DFT results

In5N2Sb3 (Imm2), uniaxial strain ε = +0.8% along [010] / r2SCAN meta-GGA / distance from nitrogen to the furthest atom in its first coordination sphere: 2.252 Å / mean ε_trans: -0.315 %
HgN6 (P21/c), biaxial ε∥ = -0.75%, (100) plane / rev-vdW-DF2 / distance from nitrogen to the furthest atom in its first coordination sphere: 1.230 Å / out-of-plane strain ε⊥ for the (100) orientation: 0.735 %
marcasite rhodium dinitride, uniaxial strain ε = +0.8% along [010] / r2SCAN meta-GGA / distance from nitrogen to the furthest atom in its first coordination sphere: 1.304 Å / mean ε_trans: -0.117 %
C10H8BrN3O2 (P21/m), biaxial ε∥ = -1%, (001) plane / r2SCAN+D3(BJ) / distance from nitrogen to the furthest atom in its first coordination sphere: 1.432 Å
C9H5N (P-1), P = 0.5 GPa / r2SCAN+D3(BJ) / distance from nitrogen to the furthest atom in its first coordination sphere: 1.337 Å / relative volume change: -4.405 %
AgCNSe (Pnnm), -1.2% biaxial strain in the (010) plane / r2SCAN meta-GGA / distance from nitrogen to the furthest atom in its first coordination sphere: 1.169 Å / out-of-plane strain ε⊥ for the (010) orientation: 0.804 %
C28H15N5 (P-1), P = 1.5 GPa / rVV10 / distance from nitrogen to the furthest atom in its first coordination sphere: 1.169 Å / relative volume change: -8.300 %
ordered Sn0.5Si0.5N (Ima2), P = 10 GPa / r2SCAN meta-GGA / distance from nitrogen to the furthest atom in its first coordination sphere: 1.759 Å / relative volume change: -6.066 %
MgLa3N (Pmmm), biaxial ε∥ = -3%, (010) plane / r2SCAN meta-GGA / distance from nitrogen to the furthest atom in its first coordination sphere: 2.640 Å / out-of-plane strain ε⊥ for the (010) orientation: 2.115 %
C6H6BrN (P21/m) / r2SCAN+D3(BJ) / distance from nitrogen to the furthest atom in its first coordination sphere: 1.339 Å
C6H2Br2N2O (P212121), P = 3 GPa / r2SCAN+D3(BJ) / distance from nitrogen to the furthest atom in its first coordination sphere: 1.364 Å / relative volume change: -14.23 %
Mg2PN3 (Cmc21), +2.4% biaxial strain in the (100) plane / HSE06 hybrid DFT / distance from nitrogen to the furthest atom in its first coordination sphere: 1.706 Å / out-of-plane strain ε⊥ for the (100) orientation: -1.458 %
C10H8N2 (P21/c), uniaxial strain ε = +2% along [001] / HSE06+D3 / distance from nitrogen to the furthest atom in its first coordination sphere: 1.169 Å
C14H18Br2At2N2 (P-1), +0.75% uniaxial strain along [100] / r2SCAN meta-GGA / distance from nitrogen to the furthest atom in its first coordination sphere: 1.353 Å
ordered W0.6Mo0.4N (Cm), biaxial ε∥ = -0.5%, (001) plane / r2SCAN meta-GGA / distance from nitrogen to the furthest atom in its first coordination sphere: 2.251 Å / out-of-plane strain ε⊥ for the (001) orientation: 0.483 %
C6H10N4O (P-1), P = 0.5 GPa / HSE06+D3 / distance from nitrogen to the furthest atom in its first coordination sphere: 1.162 Å / relative volume change: -4.255 %